Computed values

r2SCAN meta-GGA gives a Zn atom (with a share of the trapped electrons; neighbours O at 1.98, 2.05 and 2.23 Å; nearest metal In at 2.66 Å; 1.99 Å from the defect) at an O vacancy holding one H (charge -1; as H on metal; the missing O was bonded to 2 In, 1 Ga and 1 Zn; nearest metals In at 1.9 Å, Ga at 1.9 Å, Zn at 2.0 Å, In at 2.7 Å and Ga at 3.6 Å) in a-InGaZnO₄ (cooling rate 270 K/ps) (remark: not checked against measurements; a learned potential made the glass; it may ionize in a larger cell; metals trap two of the electrons, and in HSE06 such forms are almost never as stable as charge +1; without the cell's charged background, about 0.2 eV higher per unit of positive charge; with the core hole its sign may differ) an initial-state Zn 1s binding-energy shift (relative to its element's mean in the defect-free film) of 0.77 eV and an initial-state Zn 1s binding-energy shift (relative to the same atom without the defect) of 0.36 eV. DFT (PBEsol) predicts that cubic gallium(III) arsenide (GaAs) in F4̄3m, #216 (pure shear stress on the (111) plane in the [1̄1̄2] direction) has a true shear stress (at 21% shear strain) of 7.92 GPa, a true shear stress (at 24.5% shear strain) of 8.70 GPa, a true shear stress (at 26.9% shear strain) of 8.85 GPa, a true shear stress (at 28% shear strain) of 8.85 GPa, a true shear stress (at 29.8% shear strain) of 8.64 GPa and a true shear stress (at 31.5% shear strain) of 8.15 GPa. HSE06 ΔSCF on r2SCAN geometries gives an Irᵢ center in m-hafnia (charge +3, atom: Ir with 6 O at 2.03 to 2.17 Å and 2 Hf at 2.60 Å, part of the defect) (remark: such values missed their lab check, which had only other elements; the frozen core may make Ir's shifts too large) a core-level Ir 4f binding-energy shift (relative to Ir on Hf's site at charge -1) of 2.05 eV. r2SCAN on r2SCAN+rVV10 geometries predicts that an O atom (in CH4InO; bonded to H and In, and to Zn of the surface) of the adsorbed product of the step O-InMe2* + H2O → O-InMe(OH)* + CH4 (earlier: InMe3 binds at O-H and loses Me as CH4) on hydroxylated (0001) slab of wurtzite ZnO (bridging OH: 5.6 nm⁻²) (0.92 nm⁻² coverage) (remark: the slab has an unscreened polarization field; the product may have lower forms) has a Bader charge of O (ground state) of -1.30 e, a Bader charge of O (with the core hole, counting its charge) of -0.84 e and an adsorbate's gain of Bader electrons with the core hole (which overstates the charge transfer) of 0.25. B2GP-PLYP-D3(BJ)//ωB97X-D3(BJ) predicts that the gas-phase electron-impact dissociative ionization AlHF₂ + e⁻ → F⁺ + AlHF + 2e⁻ (remark: not checked against measurements) has a thermochemical threshold energy at 0 K of 24.10 eV. r2SCAN + a Boltzmann size-effect model predicts that hexagonal SrAu₅ in P6/mmm, #191 ((101̄0)-oriented single crystal, current direction [0001], completely diffuse boundary scattering at the surfaces) (remark: not checked against measurements; its bulk resistivity comes from a calculation that missed its lab check) has a square-wire resistivity at 295 K (5 nm wide) of 21.4 μΩ cm, a square-wire resistivity at 295 K (10 nm wide) of 14.5 μΩ cm and a square-wire resistivity at 295 K (20 nm wide) of 11.3 μΩ cm. HSE06 hybrid DFT gives a regular Si-O bond near the interface of SiO2 on Si0.75Ge0.25(001) strained to Si (0.6 Å into the Si0.75Ge0.25 from interface 1, total charge 0, reaction: Si-O + H2O → Si-OH + H-O) (remark: one path at one site in one model; the products have a lower arrangement; not checked against measurements) a reverse barrier of 0.25 eV and a reaction energy (final less initial state) of 1.33 eV. ωB97M-V//r2SCAN+rVV10 gives Al(NMe2)3 adsorbed on bare Si(100), with buckled dimers (p(2×2)) (coverage 0.85 per nm², intact) (remark: the same calculation in r2SCAN+rVV10 missed its lab check; counts from the monomer, though the vapour can be largely dimers) an adsorption energy (negative if bound) of -4.22 eV. ωB97M-V//ωB97X-D3(BJ) gives gaseous Mo(NtBu)Cl (name: (tert-butylimido)chloromolybdenum) a change in the cation's energy on relaxing from the neutral's geometry of -0.47 eV and a change in the anion's energy on relaxing from the neutral's geometry of -0.08 eV. transition-state theory on RPBE//r2SCAN+rVV10 predicts that the etch step CH3F(g) → CH2 (on 3 W) + F (on 1 W) + H (on 3 W) (CH3F breaking its C-F bond) on bare WC(0001), ending in W (0.88 nm² surface cell) (remark: not checked against measurements; the saddle may be that of another motion) has a log10 of the rate of crossing the barrier in s⁻¹ (from the gas at 1 Torr, per free site, 25 °C) of -15.5, a log10 of the rate of crossing the barrier in s⁻¹ (from the gas at 1 Torr, per free site, 250 °C) of -8.0 and a log10 of the rate of crossing the barrier in s⁻¹ (from the gas at 1 Torr, per free site, 600 °C) of -3.8. HSE06 hybrid DFT gives hexagonal LaPdPb in P6̄2m, #189 (at the r2SCAN equilibrium geometry) a product ρλ of resistivity and mean free path (constant mean free path, along a) of 58.3 ×10⁻¹⁶ Ω m², a product ρλ of resistivity and mean free path (constant mean free path, along c) of 25.0 ×10⁻¹⁶ Ω m² and a product ρλ of resistivity and mean free path (constant mean free path, from the conductivity's mean over directions) of 40.4 ×10⁻¹⁶ Ω m². r2SCAN meta-GGA predicts that an O atom (bonded to 2 In and 1 Ga; 2.63 Å from the defect) at interstitial H (charge -1; as H on metal; nearest metals Ga at 1.8 Å, In at 1.8 Å, In at 2.9 Å, Ga at 3.0 Å and Ga at 3.3 Å) in amorphous In-Ga oxide (In:Ga = 2:1) (remark: such values missed their lab check; a learned potential made the glass; usually not the lowest form at this charge; the sign means little, as η is near 1) has a quadrupole coupling C_Q of ¹⁷O of -3.96 MHz and a field-gradient asymmetry η of 0.95. scalar-relativistic MP2 gives a single gas-phase pair of neutral Ti and Zn atoms (lowest-energy state found, zero impact parameter, as a function of c.m. collision energy) (remark: not checked against measurements) a distance of closest approach (at 1 eV) of 2.167 Å, a distance of closest approach (at 3 eV) of 1.881 Å, a distance of closest approach (at 10 eV) of 1.542 Å, a distance of closest approach (at 30 eV) of 1.247 Å, a distance of closest approach (at 100 eV) of 0.965 Å and a distance of closest approach (at 300 eV) of 0.728 Å. CCSD(T)//ωB97X-D3(BJ) gives the gas-phase dissociative electron attachment e⁻ + Al(NMe2) → Al⁻ + NMe2 (remark: not checked against measurements) a thermochemical threshold energy at 0 K of 3.37 eV. LDA on r2SCAN+rVV10 geometries gives Al substituting for Hf paired with an O vacancy at the 180° domain wall on (100) in polar orthorhombic (Pca2₁) Hf₀.₅Zr₀.₅O₂ (flipped tetragonal pattern, in-register polar layers, cation layers alternate along c, pair at (0, 0, 0) and (-0.25, -0.25, 0.25) of nonpolar parent cell, total charge +1, O site CN 3, DW area 51 Å²/pair) (remark: not checked against measurements; uncorrected for its images' field, which can attract the wall) a size of its energy difference between the two domains of 0.014 eV. RPBE ΔSCF on r2SCAN+rVV10 geometries predicts that a C atom (in C2H2F3O2; bonded to H, 2 O and C) of reacted CF3COOH (turned into C2H2F3O2 (with H from the slab, on Ru)) on Ru(0001)-(1×1)-H with H in all fcc hollows (0.99 nm⁻² coverage) (remark: not checked against measurements; other products may be lower) has a core-level C 1s binding-energy shift (relative to C bonded to 2 O and C in gaseous CF3COOH, after adding the adsorbate-free surface's work function) of -3.30 eV.